1. AlAs₆Ga₅ (space group Cm): PBE average volume per atom 23.9 A^3/atom